{"compound": "pristine amorphous HfO2", "system": "reaction Hf(NMe2)4 → Hf(NMe2)3* + NMe2* (Hf(NMe2)4 = tetrakis(dimethylamido)hafnium) at a full inhibitor layer of butanethiol (bound by BuSH → C4H9S* + H*; 0.8 per nm²), supercell area 1.19 nm², p_gas = 10 Pa", "method": "transition-state theory on rev-vdW-DF2//r2SCAN+rVV10", "remark": "not checked against measurements; an unconfirmed saddle; one patch of a glass that a learned potential made; with estimated vibrations", "Arrhenius activation energy of the reaction from the adsorbed state (250 °C) [eV]": 1.19, "log10 of the rate constant of the reaction from the adsorbed state in s⁻¹ (250 °C)": 1.7, "log10 of the reverse rate constant in s⁻¹ (250 °C)": 9.1, "log10 of the forward rate per site in s⁻¹, ignoring the reverse reaction (250 °C)": 1.7}
{"compound": "W(110) (clean surface)", "system": "reaction [C2H5O]* + MoF6 → F* + [C2H5O]MoF5* at a full inhibitor layer of ethanol (bound by EtOH → C2H5O* + ½ H2; 6.7 per nm²), less one molecule per cell,, supercell area 1.48 nm², p_gas = 10 Pa", "method": "transition-state theory on rev-vdW-DF2//r2SCAN+rVV10", "remark": "not checked against measurements; each molecule is taken to wait as the bound ion; from a constrained structure, not a true saddle; other bonds change too; the adsorbed precursor is ionized, so this holds only at about one per cell; the reference layer relaxed to a lower form; the top is only an upper limit; the top may be a constrained point on the way into the layer; with estimated vibrations", "Arrhenius activation energy of the reaction from the adsorbed state (400 °C) [eV]": 1.18, "log10 of the rate constant of the reaction from the adsorbed state in s⁻¹ (400 °C)": 3.5}
{"compound": "pristine TiN(100)", "system": "reaction Ru(cymene)(chd) → Ru(cymene)* + chd* (Ru(cymene)(chd) = (1,3-cyclohexadiene)(p-cymene)ruthenium) at a full inhibitor layer of bis(dimethylamino)dimethylsilane (bound by SiMe2(NMe2)2 → SiC4H12N* + C2H6N*; 1.1 per nm²), less one molecule per cell,, supercell area 1.78 nm², p_gas = 10 Pa", "method": "transition-state theory on optB88-vdW//r2SCAN+rVV10", "remark": "not checked against measurements; with estimated vibrations", "Arrhenius activation energy of the reaction from the adsorbed state (250 °C) [eV]": 1.00, "log10 of the rate constant of the reaction from the adsorbed state in s⁻¹ (250 °C)": 3.0, "log10 of the reverse rate constant in s⁻¹ (250 °C)": -4.9, "log10 of the reaction probability per collision (250 °C)": -2.7}
{"compound": "Ru(0001) (clean surface)", "system": "reaction RuO4 → RuO3* + O* at a full inhibitor layer of butylphosphonic acid (bound by BuPO3H2 → PC4H10O3* + ½ H2; 5.7 per nm²), less one molecule per cell,, supercell area 1.57 nm², p_gas = 10 Pa", "method": "transition-state theory on optB88-vdW//r2SCAN+rVV10", "remark": "not checked against measurements; from a constrained structure, not a true saddle; other bonds change too; the adsorbed precursor is ionized, so this holds only at about one per cell; the rate leaves out the wait in a deeper state, so may be far too fast; the reference layer relaxed to a lower form; the top is only an upper limit; the top may be a constrained point on the way into the layer; with estimated vibrations", "Arrhenius activation energy of the reaction from the adsorbed state (250 °C) [eV]": 0.10}
{"compound": "Cu(110) (clean surface)", "system": "reaction [C4H9S]* + HfCl4 → Cl* + [C4H9S]HfCl3 at a full inhibitor layer of butanethiol (bound by BuSH → C4H9S* + ½ H2; 5.6 per nm²), less one molecule per cell,, supercell area 1.08 nm², p_gas = 10 Pa", "method": "transition-state theory on optB88-vdW//r2SCAN+rVV10", "remark": "not checked against measurements; from a constrained structure, not a true saddle; the products lie above the transition state; the top may be a constrained point on the way into the layer; with estimated vibrations", "Arrhenius activation energy of the reaction from the adsorbed state (250 °C) [eV]": 0.70, "log10 of the rate constant of the reaction from the adsorbed state in s⁻¹ (250 °C)": 5.9, "log10 of the reaction probability per collision (250 °C)": -7.4}
{"compound": "amorphous SiO2 with a methylated surface, used as a model of SiOCH, having 2.8 Si-CH3 and 1.4 OH per square nanometer", "system": "reaction C10H23Si* + H2 → C10H24Si + H* at a full inhibitor layer of (dimethylamino)dimethyl(octyl)silane (bound by SiMe2(nOct)(NMe2) + H* → SiC10H23* + C2H7N; 0.7 per nm²), supercell area 1.45 nm², p_gas = 10 Pa", "method": "transition-state theory on ωB97M-V//r2SCAN+rVV10", "remark": "r2SCAN+rVV10 missed its lab check on layers' densities and losses; crowded by its periodic images; one patch of a glass that a learned potential made; the slab may have a lower form", "Arrhenius activation energy of the reaction from the adsorbed state (250 °C) [eV]": 2.75, "log10 of the rate constant of the reaction from the adsorbed state in s⁻¹ (250 °C)": -15.5, "log10 of the reverse rate constant in s⁻¹ (250 °C)": -4.2, "log10 of the reaction probability per collision (250 °C)": -28.4}
{"compound": "amorphous WO3 with 4.1 OH per nm² (a model of tungsten's native oxide), carrying the product of Mo(PhEt)2 → Mo(PhEt)* + PhEt", "system": "reaction Mo(PhEt)* + H2 → Mo(H2)* + PhEt, supercell area 1.46 nm², p_gas = 10 Pa", "method": "transition-state theory on optB88-vdW//r2SCAN+rVV10", "remark": "not checked against measurements; a lower path may exist; from a constrained structure, not a true saddle; one patch of a glass that a learned potential made; the precursor's own reaction is doubtful; with estimated vibrations", "Arrhenius activation energy of the reaction from the adsorbed state (250 °C) [eV]": 1.11, "log10 of the rate constant of the reaction from the adsorbed state in s⁻¹ (250 °C)": 1.5, "log10 of the reaction probability per collision (250 °C)": -11.2}